compound & space group & case & method & remark & result \\
\hline
EtOH adsorbed on bare θ-TaN(0001), ending in Ta & - & intact molecule, surface coverage 1.12 nm^-2 & vdW-DF2 & the same calculation in r2SCAN+rVV10 missed its lab check; the surface is metastable, as it has a lower form; at best metastable, as a reacted form is lower in r2SCAN+rVV10 & adsorption energy, negative when adsorption is favourable -0.86 eV \\
amorphous InGaZnO4 & - & In atom (neighbours O at 2.05, 2.09, 2.36 and 2.43 Å; H at 1.69 Å; nearest metal Ga at 3.12 Å; 1.69 Å from the defect) at an O vacancy holding two H (charge 0; as two H on metals; the missing O was bonded to 2 In and 1 Ga; nearest metals In at 2.0 Å, Ga at 2.0 Å, In at 2.9 Å, Ga at 3.6 Å and Ga at 3.9 Å) & r²SCAN & not checked against measurements; a learned potential made the glass; includes a lasting rearrangement of the glass; with the core hole its sign may differ & ΔEB(In 1s, initial state) with respect to the pristine-film In average -0.11 eV; initial-state chemical shift of the In 1s XPS binding energy from the same atom's defect-free value 0.39 eV \\
interstitial H in a stack of amorphous Al2O3 between Mo(110) electrodes with 6.2 more O per nm² & - & 6.8 Å off the electrode's outermost plane at interface 1, located in a-Al2O3, 8.9×10¹³ per cm² & r²SCAN & one site in one model; a lone defect's would differ; only one void was searched; not checked against measurements & ΔEf at the gate-electrode Fermi level, H2 molecules as reference 0.48 eV \\
rocksalt MgO with 2 Mg replaced by Be in a supercell of 16 formula units & - & solid solution modeled by a single SQS, zero applied stress, Cm space group, a ≤ b ≤ c in pseudocubic notation & LDA & not checked against measurements & a-axis length 4.135 angstrom; b-axis length 4.135 angstrom; unit cell parameter c 4.144 angstrom; V/Z 17.71 Å³; maximum deviation of the cell angles from 90° 0.5 ° \\
a single Cu adatom at a close-packed step, with Ag in every second site of its edge, of Cu(100) & - & - & r2SCAN+rVV10 & this method missed its lab check on metal adatoms; the added element's arrangement is assumed; one such structure, met by chance & E_ads (free-atom reference) after it has entered or rearranged the surface -4.086 eV \\
one extra Rh atom in organosilicate glass (SiCOH) with a 1:1 methyl:Si ratio & - & averaged over the lowest-energy site in each cell & DD-PBE0 on r2SCAN geometries & not checked against measurements; the glass is a bond-switching model & acceptor ionization energy (-/0) 7.07 eV \\
aqueous cleavage of the Sb-O bond of Sb(OH)2-OSb(OH)2 (a cluster model of the native oxide of a III-V compound of Sb) by water & - & +3 explicit H2O, pure H2O, associative & PBE0-D3(BJ)/SMD//B3LYP-D4 & this method missed its lab check; the change with temperature is unreliable & log10 of the pseudo-first-order Eyring rate constant per bond in s⁻¹ at 80 °C in pure water 2.0; log10 of the pseudo-first-order Eyring rate constant per bond in s⁻¹ at 160 °C in pure water 2.2 \\
InP & - & substitutional Mg impurity at the In site, charge state -1 & HSE06 (partly with r2SCAN force constants) + T-matrix & not checked against measurements; the defect's scattering is probably a little low; a weak resonance can come from the cell's size; the change in the bonds probably reaches beyond the atoms calculated & resonance frequency for phonon scattering 3.1 THz \\
clean (111) facet of Rh & - & aniline adsorbed, 0.99 nm² supercell, gas pressure 10 Pa & transition-state theory on rev-vdW-DF2//r2SCAN+rVV10 & this method missed its lab check on desorption; its electronic state is in doubt; r2SCAN+rVV10's magnetism here may be an artefact & log10(θ) at adsorption-desorption equilibrium for the intact molecule, 250 °C, reactions ignored 0.0 \\
aminated (001) facet of monoclinic HfO2 with bridge sites occupied by NH2 at 3.8 groups/nm² and OH at 3.8 groups/nm² & - & reaction N-H* + SiMe3(NMe2) → N-SiMe3* + HNMe2 (SiMe3(NMe2) = (dimethylamino)trimethylsilane), 1.06 nm² supercell, gas pressure 10 Pa & transition-state theory on r2SCAN+rVV10 & not checked against measurements; the slab has a lower form & −kB d ln k_des/d(1/T) of the gaseous product at 250 °C 0.29 eV; log10(A_des / s⁻¹) for the gaseous product at 250 °C 15.7; log10 of the desorption rate constant of the gaseous product in s⁻¹ at 250 °C 12.9 \\
aqueous conversion of [Ni(C4H5O6)(H2O)4]⁺ (octahedral, triplet, ligand bound by 1 alcohol OH and 1 carboxyl O, protonated at alcohol O, carboxyl O and coordinated alcohol O) to [Ni(C4H5O6)(H2O)5]⁺ (octahedral, triplet, ligand bound by 1 carboxyl O, protonated at alcohol O ×2 and carboxyl O) & - & balanced by liquid water; ligand, in any protonation state: L-tartrate & LC-ωPBE-D3(BJ)/SMD//B3LYP-D4 with no outer waters & not checked against measurements & ΔG⦵ at 25 °C 10.6 kJ mol⁻¹ \\
gas-phase ion-pair formation e⁻ + NiCl2(NCMe) → NiCl2⁻ + MeCN⁺ + e⁻ & - & NCMe: acetonitrile & PBE0-D3(BJ)//ωB97X-D3(BJ) & not checked against measurements & thermochemical onset at 0 K 9.89 eV \\
cassiterite (SnO2) & - & Li_i migration, path: the lowest for long-range travel along one line, charge +1 & r²SCAN & not checked against measurements & migration energy barrier 0.13 eV; volume of migration, defined as +∂Em/∂p -0.6 Å³; dE_m/dε for in-plane biaxial strain, (001) plane (ε > 0 in tension) -3 meV/%; minimum strain derivative of the migration barrier over orientations, uniaxial stress along [100] (tensile strain positive) -21 meV/%; highest change in migration barrier per unit tensile strain over all orientations, uniaxial stress along [100] 20 meV/% \\
wurtzite-structure AlN with 33.3% of its cation sites occupied by La & - & single-domain (0001) epitaxial film, -1% biaxial strain, alloy modeled by one Al32La16N48 SQS & LDA & not checked against measurements & piezoelectric stress constant e33 1.18 C/m2; piezoelectric stress constant e31 -0.92 C/m2; piezoelectric stress constant e15 -0.92 C/m2; clamped-film piezoelectric coefficient e31,f -1.43 C/m2 \\
ZnF adsorbate on Ru(0001) & - & - & optB88-vdW//rev-vdW-DF2 & the same calculation in rev-vdW-DF2 missed its lab check & formation energy (reference species: Zn(s), HF(g), H2(g)) -1.11 eV \\
a rearranged form of amorphous SiO2 with OH, after adsorbing 5.5 HCl per nm² & - & 1.45 nm² cell & r2SCAN+rVV10 & a rebuilt layer, which a real surface needn't reach; one patch of a glass that a learned potential made & number of cleaved back bonds in the supercell 3 \\
substitutional defect Sn_Si in an unsupported MoSi2N4 sheet one monolayer thick & - & - & HSE06 & - & most positive stable charge state 0.00 e; smallest stable q (signed) -2 e \\
gaseous Pt(CO)2(CNMe) & - & name: dicarbonyl(methyl isocyanide)platinum & binary-encounter-Bethe (BEB) theory on Hartree-Fock orbitals with an ωB97M-V threshold & not checked against measurements; Hartree-Fock's electronic state may differ from DFT's & 70 eV total electron ionisation (EI) cross-section 17.4 Å²; 100 eV total electron ionisation (EI) cross-section 17.4 Å²; 200 eV total electron ionisation (EI) cross-section 14.5 Å²; 500 eV total electron ionisation (EI) cross-section 8.81 Å²; 1000 eV total electron ionisation (EI) cross-section 5.43 Å² \\
Ga dangling-bond centre with two As and one O neighbours near the interface of Al2O3 and cation-terminated In0.5Ga0.5As(001) & - & site in In0.5Ga0.5As, distance to interface 2 = 0.3 Å, lower (001) face terminated by cations, next to Al2O3 & HSE06 & one site in one model; this method missed its lab check & isotropic hyperfine coupling constant A_iso of the 69Ga nucleus with the most spin density, charge state 0 3117.5 MHz \\
Si dangling bond (backed by three O) with added OH near the interface of SiO2 on Si0.75Ge0.25(110) strained to Si & - & a-SiO2 side of interface 2, d = 4.3 Å & HSE06 & one site in one model; the site was built around H, so may be tight; a lower structure may be missing; not checked against measurements & Eb (positive if bound) relative to an isolated OH radical at fixed charge 0 5.94 eV; binding energy (positive if bound) relative to a free OH radical (Fermi level at the VBM of Si0.75Ge0.25) 5.37 eV; binding energy (positive if bound) relative to a free OH radical (Fermi level at mid-gap of Si0.75Ge0.25) 5.82 eV; binding energy (positive if bound) relative to a free OH radical (Fermi level at the CBM of Si0.75Ge0.25) 5.94 eV \\
Σ7 (21-30)[0001] symmetric tilt grain boundary in hcp Zr & - & - & LAK + Landauer transport & the same calculation in r2SCAN missed its lab check; a lower structure may exist; may depend on the cell's size & resistance–area product (RA) 2.75 fΩ m²; R̄ 56.6 %; ballistic Landauer conductance per unit area 0.2055 ×10¹⁵ S/m² \\
BN & F-43m & perfect screw dislocation, Burgers vector 1/2⟨110⟩, line along ⟨110⟩, lowest core structure found, dipole array with cores 13 Å apart & r²SCAN & not checked against measurements & most acute bond angle at the dislocation core 99 °; max. bond angle in the core region 122 °; lower bound of the signed atomic volume change (Voronoi, vs. bulk) at the core -1.1 %; max[(V_Voronoi − V_bulk)/V_bulk] over core atoms 11.2 % \\
TiAl3 & No. 139 & vacancy-assisted Pd migration, substitutional on the Al site, paired with V_Al & r²SCAN & - & Bader charge on Pd in the most stable configuration -2.30 e; local magnetic moment on Pd in the most stable configuration 0.02 Bohr magnetons; relaxation volume in the lowest-energy state -3.3 Å³; minimum Pd-Al distance in the ground state 2.64 angstrom; minimum Pd-Ti distance in the ground state 2.81 angstrom \\
O-vacancy defect near the interface of an amorphous SiO2 film on amorphous InGaZnO4 (model #2) & - & at a depth of 4.4 Å in amorphous InGaZnO4 from interface 2, with 1 Ga, 1 In and 1 Zn nearest neighbors, EF = E_VBM of a-InGaZnO4, relative to molecular O2 & r²SCAN & one site in one model; not checked against measurements & formation energy, charge state 0 3.61 eV \\
decomposition of adsorbed CHC(C)C to adsorbed CCC and adsorbed CH on the Ni(111) surface & - & - & rev-vdW-DF2 & - & C···C distance in the TS, breaking bond 1.94 angstrom; ν‡ (magnitude of the imaginary frequency, fixed slab) 421 cm⁻¹; net QTAIM charge on the adsorbate in the transition state -1.28 e; ZPE correction to the forward barrier -0.06 eV \\
amorphous InGaZnO_x (In/Ga/Zn molar ratio 2/1/1) & - & Zn atom (bonded to 4 O; to 5 O without the defect; 3.20 Å from the defect) at interstitial H (charge -1; as H on metal; nearest metals Zn at 1.6 Å, Zn at 1.7 Å, In at 2.6 Å, Ga at 2.9 Å and Zn at 3.2 Å) & HSE06 on r2SCAN geometries & such values missed their lab check; a learned potential made the glass; usually not the lowest form at this charge; includes a lasting rearrangement of the glass & nuclear quadrupole coupling constant C_Q of ⁶⁷Zn 28.2 MHz \\
amorphous InGaZnO_x (In/Ga/Zn molar ratio 1/3/2) & - & In atom (with a share of the trapped electrons; neighbours O at 2.07, 2.20, 2.28 and 2.44 Å; nearest metal Ga at 2.57 Å; 2.84 Å from the defect) at interstitial H (charge -1; as a hydroxyl; nearest metals Ga at 2.4 Å, Ga at 2.5 Å, Zn at 2.6 Å, Zn at 2.7 Å and In at 2.8 Å) & LAK ΔSCF on r2SCAN geometries & not checked against measurements; a learned potential made the glass; metals trap two of the electrons, and in HSE06 such forms are almost never as stable as charge +1; without the cell's charged background, about 0.2 eV higher per unit of positive charge & XPS chemical shift ΔEb of the In 3d level relative to its mean in the defect-free film -0.21 eV \\
amorphous InGaZnO_x (In/Ga/Zn molar ratio 2/1/2) & - & In atom (neighbours O at 2.12, 2.16, 2.18, 2.19, 2.19 and 2.51 Å; nearest metal Zn at 2.99 Å; 3.95 Å from the defect) at an O vacancy holding one H (charge 0; as H on metal; the missing O was bonded to 2 In and 1 Ga; nearest metals Ga at 1.6 Å, In at 1.8 Å, In at 3.2 Å, Ga at 3.2 Å and Zn at 3.5 Å) & LAK on r2SCAN geometries & a learned potential made the glass; this form is never the stable one in HSE06 & site-projected s spin magnetisation (PAW sphere) -0.002 electrons; p contribution to the atom's net spin in its projector augmented-wave (PAW) sphere -0.002 electrons; net spin of d character in the atom's projector augmented-wave sphere 0.000 electrons \\
amorphous InGaZnO_x (In/Ga/Zn molar ratio 3/1/2) & - & O atom (bonded to 3 In; 3.87 Å from the defect) at an O vacancy (charge +2; the missing O was bonded to 3 In and 1 Zn; nearest metals In at 2.4 Å, In at 2.4 Å, In at 2.4 Å, Zn at 2.9 Å and In at 3.2 Å) & r²SCAN & not checked against measurements; a learned potential made the glass; without the cell's charged background, about 0.2 eV higher per unit of positive charge; with the core hole its sign may differ & ΔEB(O 1s, initial state) with respect to the pristine-film O average -0.25 eV; initial-state chemical shift of the O 1s XPS binding energy from the same atom's defect-free value 0.01 eV \\
amorphous Ga2O3 & - & O atom (bonded to 4 Ga at 1.94 to 2.13 Å), pristine, quenched model 4 & r2SCAN with semicore states & such values missed their lab check; a learned potential made the glass & nuclear quadrupole coupling constant C_Q of ¹⁷O -3.08 MHz \\
thermal atomic layer deposition of CoAl on Al/Co-terminated CoAl(110) using Co(Me-amd)2 followed by Al(CH3)2Cl and then H2 & - & doses: 10 Pa for 2 s then 100 Pa for 10 s then 100 Pa for 10 s, with 5 s purges, Me-amd: N,N'-dimethylacetamidinate & a mean-field microkinetic model on rev-vdW-DF2 (worse than guessing on published processes) & this model missed its lab check; the model has no sink for the precursor's carbon, so any that stays limits growth; self-limited growth, with solid C favoured & net Al gain per ALD cycle at a substrate temperature of 300 °C 3.5 atoms/nm²; net Co gain per ALD cycle at a substrate temperature of 300 °C 3.5 atoms/nm² \\
monolayer GaS on a polar monolayer of α-In2Se3-type Ga2S3 & - & 1×1 on 1×1 cells, the polar layer strained to fit, the polar layer's dipole towards GaS, which lies on its fourfold side & optB86b-vdW & not checked against measurements & GaS conduction band edge position versus the vacuum level outside the polar layer's bottom surface -5.395 eV \\